Computed values

DD-RSH-CAM with spin-orbit coupling predicts that AgBiO2 (#11) has a theoretical bandgap difference (lowest direct − fundamental, DD-RSH-CAM) of 0.46 eV.

DD-RSH-CAM with spin-orbit coupling gives ZnGaSbTe (#160) a theoretical bandgap difference (lowest direct − fundamental, DD-RSH-CAM) of 0.00 eV.

DD-RSH-CAM with spin-orbit coupling predicts that Sn2(BF4)F3 (#14) has a theoretical bandgap difference (lowest direct − fundamental, DD-RSH-CAM) of 0.06 eV.

DD-RSH-CAM with spin-orbit coupling gives InGa2As3 (#9) a theoretical bandgap difference (lowest direct − fundamental, DD-RSH-CAM) of 0.00 eV.

DD-RSH-CAM with spin-orbit coupling gives Ba2ZnWO6 (Fm-3m) a theoretical bandgap difference (lowest direct − fundamental, DD-RSH-CAM) of 0.06 eV.

DD-RSH-CAM gives Mg7Al22O40 (#8) a theoretical bandgap difference (lowest direct − fundamental, DD-RSH-CAM) of 0.00 eV.

DD-RSH-CAM with spin-orbit coupling predicts that Rb6HgSe4 (#186) has a theoretical bandgap difference (lowest direct − fundamental, DD-RSH-CAM) of 0.00 eV.

DD-RSH-CAM with spin-orbit coupling predicts that BiHgO3 (R3) has a theoretical bandgap difference (lowest direct − fundamental, DD-RSH-CAM) of 0.52 eV.

DD-RSH-CAM with spin-orbit coupling predicts that NaCl-type SrO has a theoretical bandgap difference (lowest direct − fundamental, DD-RSH-CAM) of 0.07 eV.

DD-RSH-CAM with spin-orbit coupling predicts that BiAlTeO6 (P312) has a theoretical bandgap difference (lowest direct − fundamental, DD-RSH-CAM) of 0.04 eV.

DD-RSH-CAM with spin-orbit coupling gives Y2SiO5 (#15) a theoretical bandgap difference (lowest direct − fundamental, DD-RSH-CAM) of 0.03 eV.

DD-RSH-CAM predicts that BaTbAgS3 (#12) (remark: 4f levels left out) has a theoretical bandgap difference (lowest direct − fundamental, DD-RSH-CAM) of 0.06 eV.

DD-RSH-CAM with spin-orbit coupling gives AgZn2InTe4 (#121) a theoretical bandgap difference (lowest direct − fundamental, DD-RSH-CAM) of 0.00 eV.

DD-RSH-CAM with spin-orbit coupling predicts that ordered In0.5Ga1.5O3 (#2) has a theoretical bandgap difference (lowest direct − fundamental, DD-RSH-CAM) of 0.06 eV.

DD-RSH-CAM with spin-orbit coupling predicts that ordered Ga0.5Al0.5P (#115) has a theoretical bandgap difference (lowest direct − fundamental, DD-RSH-CAM) of 0.05 eV.

DD-RSH-CAM gives Ti(CO3)2 (P21/c) a theoretical bandgap difference (lowest direct − fundamental, DD-RSH-CAM) of 0.15 eV.

DD-RSH-CAM with spin-orbit coupling predicts that InGeSe (#166) has a theoretical bandgap difference (lowest direct − fundamental, DD-RSH-CAM) of 0.00 eV.

DD-RSH-CAM with spin-orbit coupling predicts that Ba2CdTe3 (Pnma) has a theoretical bandgap difference (lowest direct − fundamental, DD-RSH-CAM) of 0.00 eV.

DD-RSH-CAM with spin-orbit coupling gives AgMg2InS4 (#8) a theoretical bandgap difference (lowest direct − fundamental, DD-RSH-CAM) of 0.01 eV.

DD-RSH-CAM with spin-orbit coupling gives Pb3O2Br2 (#62) a theoretical bandgap difference (lowest direct − fundamental, DD-RSH-CAM) of 0.05 eV.

DD-RSH-CAM with spin-orbit coupling predicts that Sr3Nb2O8 (R-3m) has a theoretical bandgap difference (lowest direct − fundamental, DD-RSH-CAM) of 0.00 eV.

DD-RSH-CAM with spin-orbit coupling predicts that K2BiCl5 (#62) has a theoretical bandgap difference (lowest direct − fundamental, DD-RSH-CAM) of 0.00 eV.

DD-RSH-CAM with spin-orbit coupling predicts that ZnInGaO4 (#160) has a theoretical bandgap difference (lowest direct − fundamental, DD-RSH-CAM) of 0.00 eV.

DD-RSH-CAM with spin-orbit coupling predicts that SrAlSiN3 (#31) has a theoretical bandgap difference (lowest direct − fundamental, DD-RSH-CAM) of 0.02 eV.